When a neutral Al vacancy (site 2 of 3) in Ba2Ag3ZnAl4 in P-4m2 (40-atom cell, from the pure elements) is calculated with PET-OMat-S (machine-learned potential), the formation energy E<sub>f</sub> is 0.72 eV. We ran HSE06 on a neutral Y-on-In antisite in YInGeS4 in P21 (28-atom cell, from the pure elements) (remark: doubtful: it includes the strain energy of another functional's geometry) and found that its formation energy E<sub>f</sub> is -2.51 eV.